- AuCu3-type YIn3 [Pm-3m], -4.5% biaxial strain in the (001) plane: r²SCAN density of states within about 0.2 eV of the Fermi level 0.491 states/eV per atom, Drude plasma energy (mean over directions) 6.396 eV, Drude plasma energy (in the basal plane) 6.588 eV, Drude plasma energy (along c) 5.993 eV, resistivity times mean free path, ρλ (mean over directions) 11.39 10⁻¹⁶ Ω m², resistivity times mean free path, ρλ (in the basal plane) 10.73 10⁻¹⁶ Ω m²